{"formula": "H_i in a-In-Zn-O (In:Zn = 2:1)", "case": "E_F at the CBM, referenced to ½H2", "xc": "DFT-HSE06", "remark": "a learned potential made the glass; not checked against measurements", "standard deviation over samples of the formation energy at the most stable site (charge +1) [eV]": 0.20, "standard deviation over samples of the formation energy at the most stable site (charge -1, counting only the hydride at -1) [eV]": 0.19}